DFT (r2SCAN) gives interstitial H paired with Ti substituting for Al in intermetallic CuAl2 (space group I4/mcm, No. 140) (structure: θ phase, supercell size: 96 sites) a Ti–H separation in the most stable configuration found of 1.87 Å.